Simulation summary

| Crystal | Space group | Case | Theory | Remark | Result | observed |
|---|---|---|---|---|---|---|
| orthorhombic ordered Ba$_{0.25}$Ca$_{0.75}$Se | No. 74 | - | EV93 | - | hole effective mass m$_{h}$* harmonically averaged over directions 0.533 m₀ | - |
| rhombohedral lead sulfide (PbS) | No. 160 | - | r2SCAN+rVV10 | - | hole effective mass m$_{h}$* harmonically averaged over directions 0.613 m₀ | PbS (Fm-3m): hole mass = 0.1 m_e |
| CdPb4SeTe4 | Imm2 | - | r2SCAN+rVV10 | doubtful | hole effective mass m$_{h}$* harmonically averaged over directions 0.179 m₀ | - |
| β-tin monosulfide | No. 63 | +1% biaxial strain parallel to (010) | r²SCAN | - | hole effective mass m$_{h}$* harmonically averaged over directions 0.141 m₀; energy relative to the unstrained structure 1.755 meV per atom; average in-plane normal stress (+ tensile, − compressive) 1.158 GPa | unstrained SnS (orthorhombic, Pnma): hole mass = 0.95 m_e (density-of-states) |